When K2Li4BiSb [Pmm2] is calculated with r2SCAN+SOC, the CBM effective mass is 0.21 m_e.
We ran HSE06 hybrid DFT on SnPbSi6 [P-42m] and found that its formation energy per atom is 0.2 eV per atom.
When CdPtSn2O6 [Cmmm] (+1.5% uniaxial strain along [001]) is calculated with TM, the volume is 13 A^3/atom.
We ran r2SCAN meta-GGA on TiVGe [I4/mmm] and found that its formation energy per atom is -0.6 eV per atom.
When calcium selenide [F-43m] is calculated with GGA-PBEsol, the maximum phonon frequency at Γ (simulation cell) is 223.8 cm⁻¹.
When Hf3RhCu2 [P4/mmm] is calculated with SevenNet-l3i5 (machine-learned potential), the lowest zone-centre optic mode frequency (negative when imaginary) is 52.89 cm⁻¹.
When Ag5Sn [R32] (cell parameters taken from Pd5Sn) is calculated with GGA-PBEsol, the phonon-limited basal-plane resistivity at 300 K is 5.660 micro-ohm cm, the c-axis electron-phonon resistivity at 300 K is 5.623 micro-ohm cm, the electron-phonon coupling constant λ is 0.200 and the 300 K electron mean free path is 25.54 nm.
We ran r2SCAN meta-GGA on CdP2 [Pna21] (-1.5% uniaxial strain along [010], other dimensions held) and found that its strain energy is 1.493 meV per atom and its tension-positive uniaxial stress is -1.382 GPa.
When ordered PtSe1.5Te0.5 [P3m1] (at 1 GPa) is calculated with HSE06+D3(BJ), the calculated band-gap energy is 0.0 eV.
When Ca2PoTe [P4/mmm] is calculated with DFT-LDA, the mixing energy relative to CaPo and CaTe in the Fm-3m structure is 6.020 meV per atom.
When FrAgS [Cmcm] is calculated with r2SCAN+rVV10, the volume is 37 A^3/atom.
When SnHg2Zn2Te5 [R3m] is calculated with PET-MAD-S 1.6 (machine-learned potential) (remark: without LO-TO splitting), the top zone-centre optical mode is 175 cm⁻¹.
We ran OFR2 on Hf3Al2B4 [R32] and found that its near-Fermi-level density of states (DOS, window half-width ≈ 0.4 eV) is 0.135 states/eV per atom.
When Sr2K2NiO2Te2 [I4/mmm] is calculated with GGA-PBEsol (remark: not the ground state), the volume is 23 A^3/atom.
When KLa2RuO6 [C2/m] is calculated with GGA-PBEsol (remark: not the ground state), the magnetic moment is 0.3 μ_B/atom.
We ran r2SCAN meta-GGA on GaAlBAs3 [P3m1] (at 2.5 GPa) and found that its unit-cell parameter a is 3.769 Å, its lattice parameter c is 9.394 Å, its density ρ is 4.773 g/cc, its mean nearest-neighbour distance is 2.250 Å, its minimum first-shell distance around Al is 2.368 Å and its maximum distance from Al to its first-shell neighbors is 2.412 Å.
When PbS2 [Pa-3] is calculated with r2SCAN meta-GGA, the volume is 28 A^3/atom.
When barium monoxide [F-43m] is calculated with r2SCAN-L, the volume is 26 A^3/atom.
When Ag2InAlSe4 [I-4] is calculated with GGA-PBEsol, the C33 is 67.62 GPa, the C44 is 21.36 GPa, the Poisson's ratio (Voigt–Reuss–Hill average) is 0.372, the aggregate compressional wave velocity VP is 3.811 km s⁻¹, the transverse sound velocity vt of the polycrystalline aggregate is 1.718 km s⁻¹ and the elastic Debye temperature θD is 195.6 K.
We ran r2SCAN meta-GGA on ordered Sn0.5Ge0.125Si0.375 [R3m] and found that its lowest zone-centre optic mode frequency (negative when imaginary) is 30.62 cm⁻¹.
When Ti3Pb [Cmcm] is calculated with HSE06 hybrid DFT, the lowest zone-centre optic mode frequency (negative when imaginary) is 61.44 cm⁻¹.
We ran HSE06 hybrid DFT on scheelite-type calcium tungsten oxide (-1.5% [001] uniaxial strain) and found that its calculated band-gap energy is 5.8 eV.
When dicesium plutonium hexachloride [P-3m1] (biaxial ε∥ = +1.6%, (11-20) plane) is calculated with LDA+U, the maximum spin magnetic moment on a single atom is 4.002 μB.
We ran DFT-LDA on InAl3As2Sb2 [R3m] and found that its formation energy per atom is -0.3 eV per atom.
We ran GGA-PBEsol on Fr2NbSeI5 [I4mm] and found that its B0 is 11 GPa.
When Sn3C [R-3m] is calculated with AM05, the formation energy per atom is 0.6 eV per atom.
When BaPdAgGa [R3m] is calculated with HSE06 hybrid DFT, the volume is 25 A^3/atom.
We ran MACE-MPA-0 (machine-learned potential) on NbMoPtAl5 [Pmm2] and found that its B0 is 159 GPa.
When SnGeSeTe [P21/m] (+1% [010] uniaxial strain) is calculated with HSE06 hybrid DFT (remark: doubtful: the step to a band edge, which was taken from another method's bands, may not hold here), the calculated band-gap energy is 0.8 eV.
We ran PET-OMat-S (machine-learned potential) on RbYS2 [P63/mmc] (biaxial ε∥ = +1.5%, (10-10) plane) and found that its lowest zone-centre optic mode frequency (negative when imaginary) is 40.07 cm⁻¹.
When YMo2Si2C [P4/mmm] is calculated with r2SCAN meta-GGA, the volume is 16 A^3/atom.
We ran GGA-PBEsol on LaIrH6 [R-3m] and found that its formation energy per atom is -0.6 eV per atom.